aluminum nitride, Zr at the Al position adjacent to Sc at the Al position (Zr_Al–Sc_Al), charge 0, spin 1/2, about C1 symmetry, nucleus: N with 3 Al at 1.86 to 1.89 Å and 1 Zr at 2.12 Å, 2.12 Å from the atom with the most spin by r²SCAN on HSE06 geometries (remark: in a test radical the isotropic part was over 25% off the all-electron value) -> isotropic ¹⁴N hyperfine coupling a 12.0 MHz, axial ¹⁴N hyperfine coupling b (A∥ = a + 2b) 1.85 MHz